| compound | space group | method | result |
|---|---|---|---|
| YTe2 | P4/nmm, No. 129 | DFT-HSE06 | calculated band gap Eg 0.00 eV |
| Sc3RhZn2 | P4/mmm, No. 123 | PET-MAD-S 1.6 (machine-learned potential) | volume per atom 17.9 Å³ per atom |